1. chalcopyrite CuGaS2 (I-42d), -2% uniaxial strain along [110]: r2SCAN theoretical direct gap Eg,dir 1.300 eV [experimental value: unstrained CuGaS2 (chalcopyrite, I-42d): band gap = 2.38 eV (298 K)]
2. Ti₂NiF₉ (P3̄m1, No. 164): PBEsol (remark: without LO-TO splitting) highest Γ-point phonon frequency 577 1/cm
3. NaLiMnS2 (Cm): r2SCAN+rVV10 average volume per atom 18.6 A^3/atom
4. Re₂GaC (P6̄m2, No. 187): HSE06 (remark: doubtful: it includes the strain energy of another functional's geometry) relative total energy (P63/mmc phase taken as zero) -181.3 meV per atom
5. Ba₂AuN (R3m, No. 160): PBEsol bulk modulus B0 42 GPa
6. TcAgF₆ (R3̄, No. 148): LDA (remark: doubtful: it includes the strain energy of another functional's geometry) formation energy from the elements -1.94 eV per atom
7. ordered Si₀.₇₅Ge₀.₂₅C (Amm2, No. 38), 12 GPa: GLLB-SC theoretical direct gap Eg,dir 4.002 eV
8. MgHg₂Te₃ (P3̄m1, No. 164): PET-OMAD-S (machine-learned potential) average volume per atom 26.8 A^3/atom
9. Mg₃Y₃RhAgZn (P6̄, No. 174): r2SCAN (remark: doubtful) density of states within about 0.2 eV of the Fermi energy 0.742 states/eV per atom
10. Sc₃ZrNi₂ (P4/mmm, No. 123): PBEsol elastic constant C33 106.6 GPa, elastic constant C44 49.97 GPa, Poisson's ratio (Voigt–Reuss–Hill average) 0.335, longitudinal sound velocity vl (polycrystalline) 5.172 km/s, S-wave velocity of the polycrystalline material 2.577 km/s, elastic-constant Debye temperature TD 330.6 K
11. In2Ga2BAs5 (Imm2), Imm2 order with 60% unlike pairs: HSE06 theoretical band gap 0.66 eV
12. TlNa4Cl5 (Immm): PET-OMAD-S+D3(BJ) (machine-learned potential) lowest optical-branch frequency at the BZ center (negative for an imaginary mode) 25.09 1/cm
13. V6ReMn (Cmmm): r2SCAN density of states within about 0.2 eV of the Fermi energy 0.795 states/eV per atom
14. FeCo₃Pt (P2₁/m, No. 11): PBEsol formation energy from the elements -0.03 eV per atom
15. rhombohedral As₂Te₃: TASK theoretical direct gap Eg,dir 0.345 eV [experimental value: As2Te3 (C2/m): band gap = 1.0 eV (298 K)]
16. Na₃TeF (Pm3̄m, No. 221), (001) in-plane biaxial strain of +1.5%: revTPSS theoretical band gap 2.35 eV
17. Sr₂Bi₂O₂Se₃ (C2/m, No. 12), (001) in-plane biaxial strain of +3%, no out-of-plane cell relaxation: HSE06 average nearest-neighbour interatomic distance 2.463 Å, shortest center-to-vertex distance in the Sr coordination polyhedron 2.494 Å, longest Sr bond length in the first coordination shell 2.498 Å
18. TaNi₇ (I4/mmm, No. 139): mBEEF (remark: doubtful: it includes the strain energy of another functional's geometry) formation energy from the elements -0.13 eV per atom
19. Mg3MoN3 (Cmcm), +1.6% biaxial strain in the (001) plane: r2SCAN theoretical band gap 0.00 eV
20. Ni₃Co₂ (Cmmm, No. 65): PBEsol theoretical band gap 0.00 eV
21. Sn₂Te₃ (R3̄m, No. 166), (0001) in-plane biaxial strain of +2.4%: r2SCAN+rVV10 density of states within about 0.2 eV of the Fermi energy 0.484 states/eV per atom, average in-plane stress (tensile positive) 1.149 GPa
22. Ge₇Si₆C₃ (R3m, No. 160): GFN1-xTB (tight binding) density of states within about 0.4 eV of the Fermi energy 0.111 states/eV per atom
23. SrCaOsH6 (F-43m): SCAN electron effective mass m* 0.74 m_e
24. NpFe₂Si₂ (I4/mmm, No. 139), (001) in-plane biaxial strain of +4.5%: SCAN+rVV10 (remark: doubtful) density of states within about 0.2 eV of the Fermi energy 0.988 states/eV per atom, electron spin polarization in an energy window around EF -46.24 %, max. atomic spin moment ms 3.458 μ_B